Calculated properties

B3LYP-D4/C-PCM with no outer waters gives [Hg(C2H4NO2)2(H2O)2](aq) (distorted octahedral, singlet, ligand bound by 2 amine N and 2 carboxyl O; ligand, in any protonation state: glycinate) a r(O–H) for the most positive H of 0.970 Å, an E_ZPE of 486.1 kJ/mol and a Hg coordination number of 6.
B3LYP-D4/C-PCM with no outer waters predicts that the aqueous species Ce(C2O4)(OH)(H2O)5⁺ (square antiprismatic, singlet, ligand bound by 2 carboxyl O; ligand, in any protonation state: oxalate) has a r(O–H) for the most positive H of 0.971 Å, an E_ZPE of 412.0 kJ/mol and a Ce coordination number of 8.